Simulation summary

When Cs2LiInCl6 (R-3m) is calculated with r²SCAN+rVV10, the average on-site IFC (Cs) is 27 N/m, the average on-site IFC (Li) is 22 N/m, the average on-site IFC (In) is 174 N/m and the average on-site IFC (Cl) is 58 N/m. When AuRhS2 (R-3m) is calculated with r²SCAN, the average on-site IFC (Au) is 115 N/m, the average on-site IFC (Rh) is 301 N/m and the average on-site IFC (S) is 227 N/m. We ran r²SCAN on half-Heusler ScPdSb and found that its average on-site IFC (Sc) is 117 N/m, its average on-site IFC (Pd) is 122 N/m and its average on-site IFC (Sb) is 147 N/m. We ran r²SCAN on ZnRhF6 (P-31c) and found that its average on-site IFC (Zn) is 150 N/m, its average on-site IFC (Rh) is 726 N/m and its average on-site IFC (F) is 131 N/m. When Ag5CuF8 (I-4) is calculated with r²SCAN, the average on-site IFC (Ag) is 82 N/m, the average on-site IFC (Cu) is 223 N/m and the average on-site IFC (F) is 74 N/m. We ran r²SCAN on ZrV2Se4 (Cm) and found that its average on-site IFC (Zr) is 167 N/m, its average on-site IFC (V) is 116 N/m and its average on-site IFC (Se) is 131 N/m. We ran r²SCAN on dimagnesium iron hexahydride (Fm-3m) and found that its average on-site IFC (Mg) is 84 N/m, its average on-site IFC (Fe) is 562 N/m and its average on-site IFC (H) is 97 N/m. We ran r²SCAN+rVV10 on ZnSiP (Cm) and found that its average on-site IFC (Zn) is 113 N/m, its average on-site IFC (Si) is 203 N/m and its average on-site IFC (P) is 188 N/m.